CoRuS2 (P-4m2)
functional: r2SCAN+rVV10
bulk modulus: 62 GPa

Re2O4Cl5 (No. 1)
functional: r2SCAN+rVV10
electron density of states mass: 6.8 m_e
effective density of conduction states at 300 K: 4.5e+20 per cm³
distance to the next conduction band of its spin: 0.56 eV
distance to the conduction bottom of the other spin: 0.48 eV
hole mass: 18 m_e
hole density of states mass: 11 m_e

TiCu2 (No. 63)
functional: DFT-r2SCAN
Neel temperature: 193 K
mean field temperature: 372 K
Curie Weiss temperature: 218 K
magnon bandwidth: 523 meV
fastest magnon speed: 47 km/s
slowest magnon speed: 27 km/s

LaZrSb3 (No. 57)
functional: r2SCAN+rVV10
mean Bader basin volume (La): 23.6 Å³
mean Bader basin volume (Zr): 16.1 Å³
mean Bader basin volume (Sb): 33.8 Å³

ThRe4P2 (No. 65)
functional: DFT-r2SCAN
states at Fermi level with spin-orbit coupling: 0.28 per eV per atom

Ruddlesden-Popper Ba3Zr2S7 (No. 136)
functional: r2SCAN+rVV10
distance to the next valence band: 0.00 eV

Zr4GaSnN2 (No. 187)
functional: DFT-r2SCAN
volume: 17 Å³/atom

Nb4AuGeC2 (P-6m2)
functional: DFT-r2SCAN
unscreened plasma energy of free electrons: 3.59 eV
least unscreened plasma energy over polarisations: 2.79 eV
lowest plasmon: 19.26 eV
plasmonic quality −ε1/ε2 at 633 nm: 0.06
sunlight absorbed by an opaque piece: 41 %
daylight through a 10 nm film: 26 %

Ca8PdSn2 (No. 12)
functional: DFT-r2SCAN
volume: 31 Å³/atom

Ba3ZrTi2O9 (P-3m1)
functional: DFT-HSE06
theoretical least direct gap: 3.77 eV
theoretical band gap with spin-orbit coupling: 3.59 eV

HoOsB4 (No. 55)
functional: DFT-r2SCAN
states at Fermi level with spin-orbit coupling: 0.14 per eV per atom

C10H6O2N2F6 (No. 2)
functional: r2SCAN+rVV10
electrons per atom (filled shells, N 2p): 3.7
band centre from the valence band top (filled shells, N 2p): -6.39 eV
electrons per atom (filled shells, F 2p): 5.1
band centre from the valence band top (filled shells, F 2p): -6.41 eV

K2HoYSe4 (P2/m)
functional: r2SCAN+rVV10
hole mass (along b): 0.51 m_e
hole mass (along a): 0.51 m_e
hole mass (normal to the ab plane): 3.0 m_e

K3Ga2As2 (No. 71)
functional: r2SCAN+rVV10
energy of formation: -0.5 eV/atom

Mg2Ir4In2B (No. 139)
functional: DFT-r2SCAN
energy of formation: -0.4 eV/atom

Sc3SnSe2 (Immm)
functional: DFT-r2SCAN
states at the Fermi level per eV per atom of its element (Sc 3d): 0.62
states at the Fermi level per eV per atom of its element (Sn 5s): 0.004
states at the Fermi level per eV per atom of its element (Sn 5p): 0.16
states at the Fermi level per eV per atom of its element (Se 4p): 0.051